According to r2SCAN, YMgZr2Ir4 [R-3m] has a mean atoms-in-molecules (AIM) charge on Y of 1.68 e, a mean atoms-in-molecules (AIM) charge on Mg of 1.62 e, a mean atoms-in-molecules (AIM) charge on Zr of 1.78 e and a mean atoms-in-molecules (AIM) charge on Ir of -1.72 e. According to r2SCAN+U shifted to the HSE06 gap, La3VO5(OH)3 [P21/m] has a long-wavelength refractive index of 1.90, an optical permittivity ε_opt of 3.61, a 589 nm refractive index of 1.93, a Δn(λ → ∞) of 0.032, an optical birefringence at 589 nm of 0.035 and an Abbe number (ν_d) of 42. At the r2SCAN level, Y6PdGe2 [P-62m] shows a Bader volume averaged over Y sites of 19.8 Å3, a Bader volume averaged over Pd sites of 38.6 Å3 and a Bader volume averaged over Ge sites of 37.5 Å3. At the HSE06 level, GaCrTiO6 [P42nm] shows a calculated band-gap energy of 1.1 eV. At the r2SCAN level, NbPt9In2 [P4/mmm] shows a volume per atom of 16 Å³ per atom. At the r2SCAN level, Ba4CaZr5O15 [P4/m] shows a Bader volume averaged over Ba sites of 22.6 Å3, a Bader volume averaged over Ca sites of 14.1 Å3, a Bader volume averaged over Zr sites of 9.8 Å3 and a Bader volume averaged over O sites of 14.2 Å3. According to r2SCAN+U+rVV10, CoBrF2 [C2/m] has a heat of formation of -1.6 eV atom⁻¹. According to r2SCAN, Ba3AgBiO6 [R-3c] has a ratio of bulk to shear moduli (K/G) of 2.63, a longitudinal sound velocity of 4.29 km/s, a transverse acoustic velocity of 2.16 km/s, an average sound velocity of 2.42 km/s, a Debye temperature of 277 K and a lower limit of lattice thermal conductivity of 0.71 W/m-K. At the r2SCAN+rVV10 level, Cs2TaNiS4 [Fddd] shows a mean atoms-in-molecules (AIM) charge on Cs of 0.83 e, a mean atoms-in-molecules (AIM) charge on Ni of 0.49 e, a mean atoms-in-molecules (AIM) charge on Ta of 1.96 e and a mean atoms-in-molecules (AIM) charge on S of -1.03 e. According to r2SCAN, NiAuSn6 [R-3] has a principal EFG component V_zz at the Ni site of -0.64 ×10²¹ V/m², a nickel electric field gradient (EFG) asymmetry parameter of 0.00, a modulus of the nickel nuclear quadrupole coupling e²Qq/h of 2.49 MHz, a frequency of the uppermost Ni NQR line of 1.24 MHz, a principal EFG component V_zz at the Sn site of -15.9 ×10²¹ V/m² and a tin electric field gradient (EFG) asymmetry parameter of 0.29. According to r2SCAN+SOC, TaFe4Pt [F-43m] has a μ_orb of Ta (spins ∥ a) of -0.065 Bohr magnetons, a μ_orb of Fe (spins ∥ a) of 0.069 Bohr magnetons and a μ_orb of Pt (spins ∥ a) of 0.087 Bohr magnetons. According to r2SCAN+SOC, V6NiSb [Pm-3] has a μ_orb of V (spins ∥ a) of -0.005 Bohr magnetons and a μ_orb of Ni (spins ∥ a) of 0.033 Bohr magnetons. According to r2SCAN, Zr3NbSn2C2 [P3m1] has an avg. Im ε_inter for λ from 800 to 2500 nm of 27. At the r2SCAN level, In2Rh3O8 [C2/m] shows a volume per atom of 12 Å³ per atom. At the r2SCAN level, MnCu3 [Pm-3m] shows a real relative permittivity (n² − k²) at 633 nm of 1.1 and an ε_2 at 633 nm of 13. At the r2SCAN level, Sr4Zn2In [R-3m] shows a bulk modulus K of 21 GPa.